formula  space group  method  remark  ΔHf [eV per atom]
MnNiSTe  P3m1  revTPSS  doubtful: it includes the strain energy of another functional's geometry  -0.24